ordered Mg₀.₂₅Cd₀.₇₅S₀.₅Se₀.₅ in R3m, no. 160 by PET-OMat-S (machine-learned potential) -> second-order elastic constant C44 14.81 GPa, Voigt-Reuss-Hill Poisson ratio ν_VRH 0.345, aggregate compressional wave velocity V_P 3.997 km s⁻¹, v_t (polycrystal) 1.946 km s⁻¹, Debye temperature from elastic wave velocities 216.4 K
ordered Hg₀.₆Zn₀.₄S in R3m, no. 160, biaxially strained by -1% in the (11-20) plane by r2SCAN meta-GGA -> volume 23.1 Å^3/atom
CaYB2S6 in R-3 by r2SCAN meta-GGA -> E_form -1.20 eV/atom
Co3Pt8 in C2/m by SevenNet-l3i5 (machine-learned potential) -> B_0 234 GPa
LaNiO₃ in Imma, no. 74, biaxially strained by -4.5% in the (001) plane by r2SCAN meta-GGA -> electronic DOS in a window of about ±0.2 eV centered on the Fermi energy 0.239 states/eV per atom, ⟨σ_∥⟩ (tension positive) -16.77 GPa
NiCu₆Zn in P4/mmm, no. 123, biaxially strained by +0.75% in the (001) plane by BLYP -> electronic DOS in a window of about ±0.2 eV centered on the Fermi energy 0.342 states/eV per atom
TiTa₂Nb₄ in C2/m, no. 12 by r2SCAN meta-GGA -> unit-cell parameter a 10.19 angstrom, lattice parameter b 3.312 angstrom, c lattice constant 7.519 angstrom, calculated density 10.37 g/cm3, mean nearest-neighbor separation 2.788 angstrom, lattice angle β of the conventional cell 99.46 °
TiSn₂NbSe₈ in P3m1, no. 156 by HSE06+D3(BJ) -> electronic DOS in a window of about ±0.4 eV centered on the Fermi energy 0.198 states/eV per atom
Sr₂ZnPAs in Cmc2₁, no. 36, P = 4 GPa by HSE12 -> strong-absorption onset (α = 10 μm⁻¹) 2.695 eV, R(589 nm) 28.82 %, RI at 589 nm 3.312, 589 nm extinction coefficient 0.144, RI at 193 nm 1.764, 193 nm extinction coefficient 2.053
Li2HgGeS3Se in Cc by SevenNet-0 (machine-learned potential) -> E_form -0.70 eV/atom
Au₄In₃Sb in Pmmm, no. 47 by r2SCAN meta-GGA (remark: doubtful: the cells may differ in a second way, such as a distortion that only some of them made, so their differences needn't come from the stated change) -> energy difference ΔE with respect to the I4/mmm ordered configuration 6.916 meV/atom
Y₂Sn in P4/nmm, no. 129 by SCAN (remark: doubtful: it includes the strain energy of another functional's geometry) -> E_form -0.73 eV/atom
Ti₅Mo₃ in P4/mmm, no. 123, -0.75% uniaxial deformation along [001] by SevenNet-0 (machine-learned potential) -> volume 16.0 Å^3/atom
NaBa2O6Br in Fm-3m by MACE-MPA-0 (machine-learned potential) -> aggregate compressional wave velocity V_P 4.732 km s⁻¹, v_t (polycrystal) 2.681 km s⁻¹, Debye temperature from elastic wave velocities 365.9 K
LaCu3As2 in P-3m1, on the lattice of LaCu3P2 by r2SCAN meta-GGA -> mean nearest-neighbor separation 2.518 angstrom, average As-site bond length (10 nearest neighbors) 2.712 angstrom
ZrMoVN₃ in Imm2, no. 44 by DFT (PBEsol) -> calculated density 7.494 g/cm3, mean nearest-neighbor separation 1.964 angstrom, unit-cell parameter a 2.881 angstrom, lattice parameter b 3.712 angstrom, c lattice constant 11.61 angstrom, average V-site bond length (4 nearest neighbors) 1.918 angstrom
SnZnSe2 in I-42d by DFT (PBEsol) -> calculated density 5.786 g/cm3, mean nearest-neighbor separation 2.561 angstrom, unit-cell parameter a 6.971 angstrom, c lattice constant 8.080 angstrom, average Sn-site bond length (4 nearest neighbors) 2.911 angstrom
BaPdGa in P21/c by HISS -> electronic DOS in a window of about ±0.4 eV centered on the Fermi energy 0.508 states/eV per atom
Nb4RuAlC2 in P-6m2 by MS1 -> electronic DOS in a window of about ±0.2 eV centered on the Fermi energy 0.455 states/eV per atom
TaVPd in P4mm by DFT-LDA -> electronic DOS in a window of about ±0.2 eV centered on the Fermi energy 0.915 states/eV per atom
Sr2FeNbO6 in C2/m, +2.4% uniaxial strain along [010], other dimensions held by HSE06 hybrid DFT (remark: not the ground state) -> mean nearest-neighbor separation 2.102 angstrom, shortest center-to-vertex distance in the Fe coordination polyhedron 2.008 angstrom, distance from Fe to its farthest first-shell neighbor 2.046 angstrom
ordered LuW₀.₅Mo₀.₅ in P4mm, no. 99, biaxially strained by -2% in the (100) plane by r2SCAN meta-GGA -> volume 20.9 Å^3/atom
Mg₄IrPtIn₂ in P-6m2, no. 187 by DFT (PBEsol) -> second-order elastic constant C33 141.8 GPa, second-order elastic constant C44 23.50 GPa, Voigt-Reuss-Hill Poisson ratio ν_VRH 0.348, aggregate compressional wave velocity V_P 4.149 km s⁻¹, v_t (polycrystal) 2.001 km s⁻¹, Debye temperature from elastic wave velocities 250.0 K
CaPbSn₂O₆ in Pmm2, no. 25 by SevenNet-l3i5 (machine-learned potential) -> volume 14.0 Å^3/atom
SiS₂ in I4/mcm, no. 140 by DFT-LDA -> strong-absorption onset (α = 10 μm⁻¹) 3.835 eV, R(589 nm) 17.86 %, RI at 589 nm 2.464, 589 nm extinction coefficient 0.000, RI at 193 nm 2.678, 193 nm extinction coefficient 1.861
SrCd₄Mg in P4/mmm, no. 123 by DFT (PBEsol) -> calculated density 6.511 g/cm3, mean nearest-neighbor separation 3.082 angstrom, unit-cell parameter a 3.647 angstrom, c lattice constant 10.77 angstrom, average Cd-site bond length (13 nearest neighbors) 3.284 angstrom
ScV2B6 in P63/mmc by LAK -> electronic DOS in a window of about ±0.4 eV centered on the Fermi energy 0.289 states/eV per atom
Hf₄PtPd in P4/mmm, no. 123, biaxially strained by -1.5% in the (001) plane by r2SCAN meta-GGA -> volume 19.0 Å^3/atom
YSn₂ in Cmcm, no. 63, biaxially strained by +1.2% in the (001) plane by MVS -> electronic DOS in a window of about ±0.2 eV centered on the Fermi energy 0.397 states/eV per atom
PbSbSe₂I in C2/m, no. 12, P = 3 GPa by HSE06 hybrid DFT -> unit-cell parameter a 14.07 angstrom, lattice parameter b 4.096 angstrom, c lattice constant 10.51 angstrom, calculated density 6.733 g/cm3, mean nearest-neighbor separation 2.824 angstrom, shortest center-to-vertex distance in the I coordination polyhedron 3.138 angstrom
ordered Ba₀.₂₅Sr₀.₇₅O₂ in Fmmm, no. 69, -1% uniaxial deformation along [001] by RS-DDH -> calculated band gap 5.35 eV
La₂Pt₄InSi₃ in P-4m2, no. 115 by r2SCAN meta-GGA -> calculated density 10.80 g/cm3, mean nearest-neighbor separation 2.636 angstrom, unit-cell parameter a 4.335 angstrom, c lattice constant 10.29 angstrom, mean radius of the first coordination shell around the silicon site 2.524 angstrom